First-principles data

We ran PBE on trigonal AlInScN₃ in P3m1 and found that its V/N is 11.0 A^3/atom.
When Ge3Si in P-3m1 (+1.6% uniaxial strain along [0001]) is calculated with GFN1-xTB (tight binding), the energy relative to the unstrained structure is 2.134 meV/atom and the uniaxial stress (tension positive) is 1.806 GPa.
When rhombohedral ordered Sn₀.₅Si₀.₅C in R3m (constrained to the PbSiC₂ lattice) is calculated with GW (G0W0 from PBE), the calculated energy gap is 1.50 eV.
When monoclinic ZrNbCo₄Si₄ in C2/m is calculated with PBEsol, the mean distance between the niobium site and the 16 closest atoms is 2.915 Å.